First-principles data

ordered Cd₀.₄Hg₀.₆S₀.₆Se₀.₄ [Imm2], +1.2% (001) biaxial strain; GGA-PBEsol; energy relative to the unstrained cell: 0.973 meV/atom; mean in-plane stress, positive in tension: 0.489 GPa